Calculated properties

the gas-phase electron-impact dissociative ionization ZrCl2Br + e⁻ → Cl⁺ + ZrClBr + 2e⁻ was studied in r2SCAN-D4//ωB97X-D3(BJ) (remark: not checked against measurements), where its reaction threshold energy from thermochemistry at 0 K equals 18.31 eV.
the ionizing electron–molecule collision e + Cd(OH) → OH + Cd⁺ + 2e in the gas phase was studied in B2GP-PLYP-D3(BJ)//ωB97X-D3(BJ) (remark: not checked against measurements), where its reaction threshold energy from thermochemistry at 0 K equals 10.17 eV.
the gas-phase dissociative ionization e⁻ + SbF2Br → SbF2 + Br⁺ + 2 e⁻ was studied in CCSD(T)//ωB97X-D3(BJ) (remark: not checked against measurements), where its reaction threshold energy from thermochemistry at 0 K equals 14.69 eV.
SiH2⁻ formation through loss of neutral AsH3 in DEA to gaseous SiH2(AsH3) was studied in ωB97M-V//ωB97X-D3(BJ) (remark: not checked against measurements), where its reaction threshold energy from thermochemistry at 0 K equals -0.26 eV.
Within r2SCAN-D4//ωB97X-D3(BJ), the gas-phase dissociative electron attachment e⁻ + AlEt2Cl → AlEtCl + C2H5⁻ (remark: not checked against measurements) is found to have a reaction threshold energy from thermochemistry at 0 K of 3.39 eV.
Within ωB97M-V//ωB97X-D3(BJ), the gas-phase dissociative electron attachment e⁻ + SiCl3(NHMe) → SiCl3⁻ + NHMe (remark: not checked against measurements) is found to have a reaction threshold energy from thermochemistry at 0 K of 1.47 eV.
the gas-phase ion-pair formation e⁻ + MoCl3(NCMe)2 → MoCl2(NCMe)2⁺ + Cl⁻ + e⁻ (NCMe: acetonitrile) was studied in r2SCAN-D4//ωB97X-D3(BJ) (remark: not checked against measurements), where its reaction threshold energy from thermochemistry at 0 K equals 6.02 eV.
the gas-phase ion-pair formation e⁻ + RhH(OAc)2 → Rh(OAc)2⁺ + H⁻ + e⁻ was studied in ωB97M-V//ωB97X-D3(BJ) (remark: not checked against measurements; a ground state's spin is unsure), where its reaction threshold energy from thermochemistry at 0 K equals 10.40 eV.